DFT results

We ran r2SCAN-D4/SMD//B3LYP-D4 on the aqueous cleavage of the Ge-Ge bond of GeH2(GeH3)-GeH3 (a cluster model of germanium) by water (3 further explicit waters, in pure water, direct path with no adduct) (remark: this method missed its lab check; in ωB97M-V/SMD it lies below a neighboring minimum, so is no barrier from that side) and found that its relative Gibbs energy of TS2 (hydrogen transfer, 25 °C, separated reactants as zero) is 141.5 kJ mol⁻¹. We ran ωB97M-V/C-PCM//B3LYP-D4 on the aqueous cleavage of the Si-O bond of SiH-O at a corner of the cage Si4O6, whose other corners bear H (a cluster model of hydrogen silsesquioxane) by HF with H3O⁺ (3 further explicit waters, etchant at 1 mol/L, its parts already together, associative path) (remark: this method missed its lab check; in ωB97M-V/SMD it lies below a neighboring minimum, so is no barrier from that side) and found that its Gibbs energy change from the separated reactants to transition state 2 (Si–O bond scission accompanied by 2 hydrogen transfers) at 25 °C is 44.6 kJ mol⁻¹. We ran ωB97M-V/SMD//B3LYP-D4 on aqueous-phase Si-N cleavage by HF + H₃PO₄ in Si(OH)₃-NHSiH₃ (SiN cluster model) (3 further explicit waters, etchant at 1 mol/L, its parts already together, associative path) (remark: this method missed its lab check; in ωB97M-V/SMD it lies below a neighboring minimum, so is no barrier from that side) and found that its ΔG of TS2 vs. separated reactants (Si–N cleavage, 25 °C) is -7.6 kJ mol⁻¹. When the aqueous cleavage of the Si-N bond of Si(SiH3)(NH2)2-NHSiH3 (a cluster model of silicon-rich nitride) by F⁻ (3 further explicit waters, etchant at 1 mol/L, associative path) is calculated with PBE0-D3(BJ)/SMD//B3LYP-D4 (remark: this method missed its lab check; in ωB97M-V/SMD it lies below a neighboring minimum, so is no barrier from that side), the relative Gibbs energy of TS2 (hydrogen transfer, 25 °C, separated reactants as zero) is 61.6 kJ mol⁻¹. We ran LC-ωPBE-D3(BJ)/SMD//B3LYP-D4 on aqueous Zr-O scission with H₂SO₄ as the etching species (Zr(OH)₃-OZr(OH)₃ cluster for ZrO₂) (3 further explicit waters, etchant at 1 mol/L, its parts already together, a path on which the metal first binds the new group) (remark: this method missed its lab check; in ωB97M-V/SMD it lies below a neighboring minimum, so is no barrier from that side; includes the metal's uptake of water; the metal may hold too few waters; forms with a further bridge, which can be much lower, were left out) and found that its relative Gibbs energy of TS2 (hydrogen transfer, 25 °C, separated reactants as zero) is -127.9 kJ mol⁻¹. When aqueous Si–N cleavage of the Si(NH₂)₃-NHSi(NH₂)₃ cluster model of SiN_x with water as the reactant and H₃PO₄ as the promoter (3 further explicit waters, etchant at 1 mol/L, associative path) is calculated with LC-ωPBE-D3(BJ)/SMD//B3LYP-D4 (remark: this method missed its lab check; in ωB97M-V/SMD it lies below a neighboring minimum, so is no barrier from that side), the relative Gibbs energy of TS2 (hydrogen transfer, 25 °C, separated reactants as zero) is -44.6 kJ mol⁻¹. We ran PBE0-D3(BJ)/SMD//B3LYP-D4 on the Si–H bond-breaking reaction of the model silicon cluster SiH(SiH₃)₂-H with OH⁻ in water (2 further explicit waters, etchant at 1 mol/L, associative path) (remark: this method missed its lab check; no saddle was found, so a constrained structure stands in for it) and found that its ΔG of TS2 vs. separated reactants (Si–H cleavage, 25 °C) is 64.5 kJ mol⁻¹. When the wet-etch step in which aqueous OH⁻ breaks the Si-Ge bond of the SiGe cluster model SiH₃-GeH₃ (3 further explicit waters, etchant at 1 mol/L, associative path) is calculated with ωB97M-V/C-PCM//B3LYP-D4 (remark: this method missed its lab check; no saddle was found, so a constrained structure stands in for it; in ωB97M-V/SMD it lies below a neighboring minimum, so is no barrier from that side), the ΔG of TS2 vs. separated reactants (Si–Ge cleavage, 25 °C) is 14.3 kJ mol⁻¹.